Simulation summary

According to PBEsol, Fe3PdNi2 [C2/m] has an average volume per atom of 11.6 A^3/atom.